DFT results

Calculations on Nb4Co3Ni3Cu2 (Pm) (-0.8% biaxial strain in the (001) plane) with GGA-PBEsol yield a mean density of states in a window of roughly ±0.4 eV centred on EF of 1.203 states/eV per atom, a strain energy Es of 2.109 meV per atom and a mean in-plane normal stress in the tension-positive convention of -3.436 GPa. With vdW-DF3-opt1, we obtain for W2MoReSe8 (Imm2, no. 44) a mean density of states in a window of roughly ±0.4 eV centred on EF of 0.232 states/eV per atom.